[LDA] Ge1 Se1 Sn2 Te2 (P-3m1), -1% biaxial strain in the (10-10) plane: energy relative to the unstrained cell = 1.707 meV/atom, mean in-plane stress, positive in tension = -1.004 GPa
[PET-MAD-S 1.6+D3(BJ) (machine-learned potential)] trigonal Te (P3_121), -1.5% biaxial strain in the (10-10) plane: energy relative to the unstrained cell = 0.772 meV/atom, mean in-plane stress, positive in tension = -0.208 GPa
[PET-MAD-S 1.6 (machine-learned potential)] Mg-Ag-Cd compound Mg2AgCd (Fm-3m), +1% uniaxial strain along [111]: energy relative to the unstrained cell = 0.695 meV/atom, uniaxial stress, positive in tension = 1.159 GPa
[PET-OMat-S (machine-learned potential)] indium gallium aluminum arsenide (In3Ga4AlAs8) (Pm), +2% biaxial strain in the (001) plane, other dimensions held: energy relative to the unstrained cell = 7.946 meV/atom, mean in-plane stress, positive in tension = 2.370 GPa
[PBE] lanthanum scandium lutetium oxide (La2ScLuO6) (Pm), -0.5% uniaxial strain along [001]: energy relative to the unstrained cell = 0.166 meV/atom, uniaxial stress, positive in tension = -0.587 GPa
[LDA] tantalum vanadium nitride (Ta2VN3) (P-6), -0.75% biaxial strain in the (0001) plane: energy relative to the unstrained cell = 2.692 meV/atom, mean in-plane stress, positive in tension = -5.456 GPa
[MACE-MPA-0 (machine-learned potential)] Mg-Sc-Ta compound Mg2ScTa (Pmm2), -2% biaxial strain in the (001) plane: energy relative to the unstrained cell = 5.893 meV/atom, mean in-plane stress, positive in tension = -2.320 GPa
[MACE-MPA-0+D3(BJ) (machine-learned potential)] S4 Se2 Sn3 (P3m1), +3.6% biaxial strain in the (0001) plane: energy relative to the unstrained cell = 25.46 meV/atom, mean in-plane stress, positive in tension = 4.431 GPa
[PBEsol] HfSnSi2O8 (I-4m2), -0.5% biaxial strain in the (001) plane: energy relative to the unstrained cell = 0.738 meV/atom, mean in-plane stress, positive in tension = -1.892 GPa
[RPBE] silver chloride (AgCl) (F-43m), +1% uniaxial strain along [110]: energy relative to the unstrained cell = -0.009 meV/atom, uniaxial stress, positive in tension = 0.127 GPa
[PBE] cubic LaH3, -1% uniaxial strain along [110]: energy relative to the unstrained cell = 0.137 meV/atom, uniaxial stress, positive in tension = -0.402 GPa
[PET-OMAD-S (machine-learned potential)] WPO5 (Pnma), -1% uniaxial strain along [010]: energy relative to the unstrained cell = 0.711 meV/atom, uniaxial stress, positive in tension = -1.609 GPa
[PBE] Al1 Ga1 N1 P1 (P3m1), +1.5% shear strain between [11-20] and [1-100]: energy relative to the unstrained cell = 0.531 meV/atom, shear stress = 0.782 GPa
[PBE] barium bismuth oxide (Ba2Bi2O5) (P2_1/c), -2.4% biaxial strain in the (001) plane: energy relative to the unstrained cell = 7.737 meV/atom, mean in-plane stress, positive in tension = -2.477 GPa
[Stillinger-Weber (force field)] ordered Cd0.8Hg0.2S (Imm2), +3% biaxial strain in the (001) plane, other dimensions held: energy relative to the unstrained cell = 19.39 meV/atom, mean in-plane stress, positive in tension = 3.940 GPa
[PET-MAD-S 1.6 (machine-learned potential)] gallium aluminum nitride (GaAl2N3) (Cm), +3% uniaxial strain along [100]: energy relative to the unstrained cell = 8.967 meV/atom, uniaxial stress, positive in tension = 8.796 GPa
[SevenNet-0 (machine-learned potential)] As1 Eu1 P1 Zn2 (P3m1), +2.4% shear strain between [11-20] and [1-100]: energy relative to the unstrained cell = 1.013 meV/atom, shear stress = 0.641 GPa
[PET-OMat-S (machine-learned potential)] Li-La-Bi compound Li3LaBi2 (P-3m1), +2% biaxial strain in the (0001) plane: energy relative to the unstrained cell = 4.796 meV/atom, mean in-plane stress, positive in tension = 1.505 GPa
[PBEsol] ordered In0.5Al0.5P (P-4m2), +2% uniaxial strain along [001], other dimensions held: energy relative to the unstrained cell = 2.777 meV/atom, uniaxial stress, positive in tension = 2.125 GPa
[PBE] B2 C6 Cs1 (Amm2), -1.6% uniaxial strain along [010] (remark: doubtful): energy relative to the unstrained cell = 3.276 meV/atom
[PBE] SnSiGeO6 (P1), -4.5% biaxial strain in the (001) plane: energy relative to the unstrained cell = 11.49 meV/atom, mean in-plane stress, positive in tension = -2.834 GPa
[PET-OMat-S (machine-learned potential)] K-Co-Hg compound KCo2Hg9 (P6/mmm), +2% uniaxial strain along [1-100]: energy relative to the unstrained cell = 0.810 meV/atom, uniaxial stress, positive in tension = 0.457 GPa
[LDA] Pb4 S1 Se1 Te2 (P2/m), +1.8% shear strain between [100] and [010]: energy relative to the unstrained cell = 1.010 meV/atom, shear stress = 0.624 GPa
[EAM (force field)] Fe-Co-Ni compound Fe7Co4Ni3 (P4/mmm), -2.25% uniaxial strain along [001], other dimensions held: energy relative to the unstrained cell = 3.333 meV/atom, uniaxial stress, positive in tension = -4.182 GPa
[SevenNet-l3i5 (machine-learned potential)] Cd1 Mg1 S1 Se1 (P3m1), -2.4% biaxial strain in the (10-10) plane, other dimensions held: energy relative to the unstrained cell = 10.42 meV/atom, mean in-plane stress, positive in tension = -2.742 GPa
[GFN1-xTB (tight binding)] titanium nitride (TiN), -0.5% uniaxial strain along [001]: energy relative to the unstrained cell = 0.101 meV/atom, uniaxial stress, positive in tension = -1.335 GPa
[PET-MAD-S 1.6 (machine-learned potential)] yttrium scandium indium nitride (YSc2InN4) (P2/m), -1% uniaxial strain along [001]: energy relative to the unstrained cell = 1.155 meV/atom, uniaxial stress, positive in tension = -3.052 GPa
[PBE+D3(BJ)] cristobalite-type BAsO4 (I-4), +1.5% biaxial strain in the (001) plane: energy relative to the unstrained cell = 1.075 meV/atom, mean in-plane stress, positive in tension = 0.999 GPa
[optB86b-vdW] tungsten sulfide (WS2) (P6_3/mmc), -1.2% biaxial strain in the (0001) plane: energy relative to the unstrained cell = 5.079 meV/atom, mean in-plane stress, positive in tension = -3.708 GPa
[GFN1-xTB (tight binding)] zinc-blende CuCl (F-43m), -0.75% biaxial strain in the (110) plane: energy relative to the unstrained cell = 0.510 meV/atom, mean in-plane stress, positive in tension = -0.523 GPa
[PET-OMat-S (machine-learned potential)] Fe3CdSn (R3m), +1.5% biaxial strain in the (0001) plane, other dimensions held: energy relative to the unstrained cell = 4.870 meV/atom, mean in-plane stress, positive in tension = 3.127 GPa
[PET-OMat-S+D3(BJ) (machine-learned potential)] HfZr4O10 (I4/m), +1.5% biaxial strain in the (001) plane, other dimensions held: energy relative to the unstrained cell = 9.339 meV/atom, mean in-plane stress, positive in tension = 8.904 GPa